| Crystal | Space group | Functional | Remark | Result |
|---|---|---|---|---|
| Be₃ZnS₃Te | R3m, rhombohedral | PET-MAD-S 1.6 (machine-learned potential) | - | elastic stiffness coefficient c44 42.98 GPa; isotropic Poisson ratio (VRH) 0.240; longitudinal acoustic velocity (polycrystalline average) 6.179 km/s; shear sound speed (polycrystalline) 3.613 km/s; Debye temperature from elastic wave velocities 459.3 K |
| ordered Ge₀.₃₇₅Si₀.₆₂₅ | R3m, rhombohedral | MACE-MPA-0 (machine-learned potential) | - | lowest optical phonon frequency at Γ (imaginary shown as negative) 63.24 1/cm |
| Ba2AlSi3 | Imm2 | HISS | - | density of states within about 0.2 eV of the Fermi energy 0.412 states/eV per atom |
| Sn₃Si₄Ge₂C₃ | Cm, monoclinic | PBEsol | - | formation energy from the elements 0.4 eV atom⁻¹ |
| CdB₂GeO₆ | R3̄, rhombohedral | r2SCAN | - | effective mass of electrons 0.48 m_e |
| CdSn₂I₆ | C2/m, monoclinic | r2SCAN+rVV10 | - | formation energy from the elements -0.8 eV atom⁻¹ |
| YNi₄Sn | Cmmm, orthorhombic | MS1 | - | formation energy from the elements -0.4 eV atom⁻¹ |
| Au₃Co₂NiO₆ | C2/m, monoclinic | PBEsol | not the ground state | magnetic moment per atom 0.1 Bohr magnetons per atom |